Simulation summary

Q: What does r2SCAN give for Ni at the bcc-Mo Σ17 (530)[001] symmetric tilt grain boundary (1 solute atom per 0.87 nm²) (remark: this method missed its lab check)?
A: The E$_{seg}$,min (from a bulk Mo substitutional site, negative if bound) is -1.28 eV.